Simulation summary

pyrite IrO₂, Cl incorporated on the O sublattice (Cl_O), 1 in 16 / GGA-PBEsol / substitutional energy: 3.0 eV